In2SbSe in C2/m / DFT-r2SCAN / density of states N(E) averaged over approximately EF ± 0.4 eV: 0.296 states/eV per atom / Voigt–Reuss–Hill shear modulus: 31.14 GPa / polycrystalline Young's modulus (Hill): 79.32 GPa / ν (Hill average): 0.274 / longitudinal wave velocity of the polycrystalline aggregate: 3.850 km s⁻¹ / S-wave velocity of the polycrystalline material: 2.149 km s⁻¹